formula & case & theory & ¹³C Fermi contact term a [MHz] & ¹³C anisotropic hyperfine parameter b (A∥ = a + 2b) [MHz] & site spin magnetisation (Voronoi-cell integration) [electrons] \\
\hline
4H-SiC & point defect Mg$_{Si}$, 4H polytype, charge +1, spin 3/2, on the quasi-cubic site of Si, about C3v symmetry, nucleus: C with 4 Si at 1.88 to 1.90 Å, 2.93 Å from the atom with the most spin, mean of 3 alike & PBEsol on HSE06 geometries & 2.77 & 1.76 & 0.052 \\